Calculated properties

MgCd3Se4 (space group P-43m), temperature: 300, mass of: Se, mass: 135.8; Boltzmann equation in r2SCAN+rVV10, with Se's mass set to 135.8; off-diagonal share of the phonon thermal conductivity at 300 K from r2SCAN Boltzmann transport with one atomic species assigned a different mass: 3.00 %; 4-phonon to total scattering rate ratio τ_4ph⁻¹/τ_tot⁻¹ for heat-carrying modes with one element's mass rescaled (phonon BTE, r2SCAN, 300 K): 27.0 %; mean free path above which phonons carry half of the heat at 300 K (Boltzmann transport equation, r²SCAN, altered mass for one element): 85.6 nm; κL along a at 300 K (BTE, r2SCAN, one element's mass modified): 4.69 W/(m K); phonon thermal conductivity along the b axis at T = 300 K from r²SCAN Boltzmann transport calculations with the mass of one atomic species modified: 4.69 W/(m K); phonon thermal conductivity in the c direction at 300 K from the BTE with r2SCAN force constants and one element assigned a different mass: 4.69 W/(m K)
Sr5P8 (space group C2/m); r2SCAN's bands fitted to HSE06's (with spin-orbit coupling); Eg used (HSE06+SOC): 1.83 eV
TiSCl (space group Pmmn); r2SCAN+rVV10; volumetric mass density: 3.22 g/cm³; energy above the lowest-energy combination of other phases: 31 meV/atom; cohesive energy of the solid: 4.89 eV per atom; density of states at the Fermi energy: 0.34 per eV per atom
ThO2 (space group Fm-3m); HSE06; static k value: 20.2 [experimental value: static permittivity = 18.9 (298 K)]
Sc2SiI2 (space group R-3m), start: HSE06; GW (G₀W₀@HSE06); calculated energy gap: 0.54 eV
Cu3TaTe2S2 (space group Cmm2); r²SCAN; maximum directional lattice thermal conductivity at 300 K from the Boltzmann transport equation with r2SCAN: 5.05 W/(m K)
Cu2Al2Se3S (space group C2), (110) face; r²SCAN; surface energy: 0.48 J m⁻²
Fe5(PO4)4 (space group P-1); r2SCAN+U, with HSE06's ε∞; highest optical phonon frequency for q → 0 including the nonanalytic term: 1261 cm⁻¹